DFT results

[r2SCAN+rVV10//rev-vdW-DF2] formation of O* and Si* from SiO* on a γ-TiAl(110) slab terminated by its Al layer (remark: not checked against measurements; the slab's lower magnetic state isn't used): ΔE_r (each adsorbed species calculated separately) = -0.70 eV
[ωB97M-V/SMD//B3LYP-D4] aqueous cleavage of the Hf-O bond of Hf(OH)3-OZr(OH)3 (a cluster model of doped or mixed HfO2) by H2O2 (keeping its O-O bond), 3 additional explicit waters, etchant concentration 1 mol/L, via initial coordination of the entering group to the metal (remark: this method missed its lab check; includes the metal's uptake of water; the metal may hold too few waters; forms with a further bridge, which can be much lower, were left out): Gibbs free energy of the reactant complex relative to the separated reactants at 25 °C = -40.4 kJ/mol, ΔG of TS1 for Hf-O bond formation at 25 °C with respect to the separate reactants = -32.2 kJ/mol, free energy of intermediate 1 (bond not yet cleaved, new ligand other than water bound to the metal) at 25 °C with respect to the separated reactants = -65.7 kJ/mol, ΔG‡(TS2, H transfer) measured from the separated reactants at 25 °C = -65.3 kJ/mol, ΔG(IM2) relative to isolated reactants (bond unbroken, new metal-bound group other than H₂O, T = 25 °C) = -73.4 kJ/mol, Gibbs free energy of the third transition state (Hf–O bond formation with 2 H transfers) relative to the separated reactants at 25 °C = -53.6 kJ/mol
[HSE06 on r2SCAN geometries] amorphous In-Ga-Zn oxide (In:Ga:Zn = 5:1:6), Zn atom (bonded to 4 O; 3.50 Å from the defect) at an O vacancy (charge 0; the missing O was bonded to 2 In and 2 Zn; nearest metals Zn at 2.1 Å, In at 2.3 Å, Zn at 2.3 Å, In at 2.5 Å and Zn at 2.9 Å) (remark: such values missed their lab check; a learned potential made the glass; it may ionize in a larger cell): QCC C_Q for Zn-67 = 24.1 MHz
[rev-vdW-DF2] hexagonal MoSi2(10-11) slab with a layer of P adatoms on its Si-terminated surface, surface cell area 1.07 nm² (remark: at best metastable in rev-vdW-DF2): work function at an adsorbate density of 16.9 nm⁻² = 4.66 eV, average net Bader charge on each adsorbate at 16.9 nm^-2 = -0.44 e
[r2SCAN+rVV10] CoCp(CO)2 adsorbed on α-cristobalite SiO2(101) with 4.9 single silanols per nm², associative (non-dissociative) adsorption at 0.61 nm⁻²: substrate deformation energy E_def,sub = 0.21 eV, E(adsorbate in adsorbed geometry) − E(relaxed free adsorbate) = 0.01 eV, interaction energy of the strained adsorbate and surface in the distortion/interaction analysis = -1.03 eV, E_c^nl contribution to E_ads = -0.34 eV
[DFT-r2SCAN] additional copper atom in the amorphous Ta50C25N25 matrix, initially placed in the largest voids and relaxed, averaged over sites (remark: a learned potential made the glass): Cu Bader charge in the transition state for the lowest-barrier migration hop = 0.09 e, Bader volume of Cu at the saddle point of the lowest-barrier hop = 12.2 Å^3, μ(Cu) at the saddle point, lowest-barrier hop = 0.0 Bohr magnetons, closest-atom distance from Cu at the transition state of the lowest-barrier diffusion hop = 1.93 angstrom
[r2SCAN-D4//ωB97X-D3(BJ)] gaseous CoCl2(NH2)⁺, sextet, cation of: amidodichlorocobalt (remark: the quartet is spin-contaminated, so the true gap may differ much): E_elec(S = 3/2) − E_elec(S = 5/2) = 0.82 eV
[rev-vdW-DF2] one W atom on free-standing monolayer 1H-TaS2 with O in place of one S of the upper face, at the transition state for passing through: shortest tungsten–tantalum distance = 2.56 angstrom, E_def of the sheet = 5.52 eV
[r2SCAN+rVV10] β-Si3N4(0001) with 6.0 NH2/nm² and 6.0 NH/nm², band of the symmetric Si-Cl stretch of Cl bonded to Si (mixed with the skeletal bend at Si bonded to C, two Cl and N; one mode per cell) at the reacting site after the step N-H* + Si(nPr)Cl3 → N-Si(nPr)Cl2* + HCl, cell area 1.5 nm² (remark: such values missed their lab check in r2SCAN+rVV10; the product may have lower forms; less sure, as it couples to atoms that were held): harmonic frequency = 485 cm-1, harmonic frequency ω of the deuterated analog (D for H) = 464 cm-1
[r2SCAN+rVV10] HF-dosed hydroxylated m-ZrO2(-111), 4.5 bridging OH/nm² before dosing and 3.0 HF/nm² adsorbed, 1.33 nm² surface cell (remark: a rebuilt layer, which a real surface needn't reach; from a provisional projection): average ICOHP of the F-Zr bonds for added F coordinated to 1 Zr = -4.81 eV, average F–Zr ICOBI of added F atoms coordinated to 1 Zr = 0.56
[r2SCAN+rVV10//rev-vdW-DF2] NH on the silicon-terminated (021) surface of C49-phase TiSi2 (lattice parameters a < c < b) (remark: the same calculation in rev-vdW-DF2 missed its lab check): formation energy referenced to gas-phase NH3 and H2 = -0.83 eV
[r2SCAN+rVV10] otherwise hydrogen-covered silicon (110) face, band of the Ge-Si stretch of SiH3 bonded to Ge (mixed with the motion of the slab's own bonds; one mode per cell) at the reacting site before the step SiH3* → SiH* + H2(g) (at two bonded surface atoms (Ge-SiH3 and Ge-H)), cell area 1.3 nm²: mean bond length ⟨r⟩ of the stretching bonds = 2.391 angstrom, Cartesian interatomic force constant along the bond = 8.0 eV/Å²